compound, space group, case, theory, remark, result
Bi2Ge2S5, #62, -, r²SCAN+rVV10, -, cell volume per atom 22.8 Å³/atom
Sr2CuNiCoFeN4, #1, -, r²SCAN, -, cell volume per atom 13.8 Å³/atom
Ti2C (titanium carbide), #164, "double counting: fixed, bands: r2scan, kelvin: 600", r²SCAN+DMFT at 600 K with a fixed double counting, -, "magnetic-ion character at the poorer band edge in DMFT, set to 0 if gapless or if a wide band determines the gap 0.00 %"
Pb2TiReO6 (lead titanium rhenium oxide), #12, -, r²SCAN, -, ρ_calc 9.91 g/cm^3; formation energy with respect to competing phases 56 meV per atom; atomisation energy per atom 5.45 eV per atom
InMo3N5 (indium molybdenum nitride), #8, -, r²SCAN, -, formation energy per atom -0.40 eV per atom
NaOsSiO5, C2/c, -, HSE06, -, cell volume per atom 11.6 Å³/atom
CaSnO2(C2O4), #65, -, r²SCAN, -, cell volume per atom 12.7 Å³/atom
NiSnTe3 (nickel tin telluride), #148, -, r²SCAN+rVV10, -, formation energy per atom -0.10 eV per atom
Li4ZnTi8V4N17, #87, -, PBEsol, -, magnetic moment 0.00 μ_B/atom
GaRhF6 (gallium rhodium fluoride), #162, -, r²SCAN, -, magnetic moment 0.00 μ_B/atom
Cr2GaN, P63/mmc, -, PBEsol, -, rigidity modulus 87 GPa; elastic modulus 225 GPa
Zn2NiO3 (zinc nickel oxide), #164, -, HSEsol, the magnetic order is undecided, largest atom-resolved magnetic moment 1.69 μ_B; net magnetization 0.00 T